r2SCAN meta-GGA run on BaPtBi3 (space group Pmn21), (010) surface, 19.6 Å film finished: surface energy per unit area = 0.29 J m⁻²
r2SCAN meta-GGA run on Ba3In2Ge4 (space group C2/m), (110) surface, 8.4 Å film finished: surface energy per unit area = 0.61 J m⁻²
TM run on Hf3RhS6 (space group R-3), (11-20) surface, 12.1 Å film (remark: doubtful: it includes the strain energy of another functional's geometry) finished: surface energy per unit area = 0.91 J m⁻²
MACE-MPA-0 (machine-learned potential) run on InGa2AlO6 (space group C2/c), (001) surface, 10.4 Å film finished: surface energy per unit area = 1.19 J m⁻²
rev-vdW-DF2 run on HfGeTe (space group P4/nmm), (100) surface, 5.8 Å film (remark: doubtful: it includes the strain energy of another functional's geometry) finished: surface energy per unit area = 1.41 J m⁻²
HSE06 hybrid DFT run on ordered Ba2As0.5P0.5 (space group P4/mmm), (1 0 1) face, 13.2 Å film (remark: doubtful: it includes the strain energy of another functional's geometry) finished: surface energy per unit area = 0.35 J m⁻²
DFT-LDA run on InAgLa4 (space group P4/mmm), (1 1 0) face, 11.1 Å film (remark: doubtful: it includes the strain energy of another functional's geometry) finished: surface energy per unit area = 0.85 J m⁻²
r2SCAN meta-GGA run on Na3ScBr6 (space group P-31c), (0001) surface, 12.9 Å film (remark: doubtful: it includes the strain energy of another functional's geometry) finished: surface energy per unit area = 0.07 J m⁻²
GGA-PBEsol run on NbSiC2 (space group Pmn21), (1 0 0) face, 9.5 Å film finished: surface energy per unit area = 2.03 J m⁻²
r2SCAN meta-GGA run on ordered GaP0.2As0.6Sb0.2 (space group Cm), (0 1 0) face, 4.0 Å film finished: surface energy per unit area = 0.54 J m⁻²
DFT-LDA run on Cu2TlCsCl4 (space group I222), (0 1 0) face, 7.9 Å film (remark: doubtful: it includes the strain energy of another functional's geometry) finished: surface energy per unit area = 0.18 J m⁻²
r2SCAN meta-GGA run on Ga4Rh5Ti (space group P4/mmm), (1 1 0) face, 6.2 Å film finished: surface energy per unit area = 1.61 J m⁻²
r2SCAN meta-GGA run on CuSr2 (space group I4/mmm), (1 1 0) face, 8.0 Å film finished: surface energy per unit area = 0.48 J m⁻²
r²SCAN+D3(BJ)-ATM run on PdIn (space group P213), (001) surface, 10.4 Å film finished: surface energy per unit area = 1.17 J m⁻²
HSE06 hybrid DFT run on Cu4MnS5 (space group I-4), (1 0 0) face, 4.0 Å film (remark: doubtful: it includes the strain energy of another functional's geometry) finished: surface energy per unit area = 0.33 J m⁻²
r²SCAN+rVV10+SOC run on Rb5AgAs2 (space group R-3m), (11-20) surface, 8.9 Å film finished: surface energy per unit area = 0.44 J m⁻²
r2SCAN meta-GGA run on ordered CoGa0.2Al0.8 (space group P4/mmm), (1 1 0) face, 6.0 Å film finished: surface energy per unit area = 2.32 J m⁻²
r2SCAN meta-GGA run on NiEu2BaO5 (space group Immm), (1 0 0) face, 7.5 Å film finished: surface energy per unit area = 1.22 J m⁻²
HSE06 hybrid DFT run on Ni2InSn2 (space group Pmmn), (100) surface, 4.4 Å film (remark: doubtful: it includes the strain energy of another functional's geometry) finished: surface energy per unit area = 0.85 J m⁻²
GGA-PBEsol run on Ga2Cu3Y (space group P63/mmc), (10-10) face, 3.5 Å film finished: surface energy per unit area = 1.52 J m⁻²
WC run on Pt2BaAsSb (space group P21/m), (0 1 0) face, 4.6 Å film (remark: doubtful: it includes the strain energy of another functional's geometry) finished: surface energy per unit area = 0.76 J m⁻²
DFT-LDA run on AlNiPdHf (space group P-6m2), (11-20) face, 8.3 Å film (remark: doubtful: it includes the strain energy of another functional's geometry) finished: surface energy per unit area = 2.34 J m⁻²
r²SCAN+D3(BJ) run on Ga2Pd6Sc (space group C2/m), (1 0 0) face, 7.6 Å film finished: surface energy per unit area = 1.86 J m⁻²
rigid-ion Morse (force field) run on ordered Mg0.5Zn0.5O (space group P4/nmm), (1 0 0) face, 6.0 Å film finished: surface energy per unit area = 1.95 J m⁻²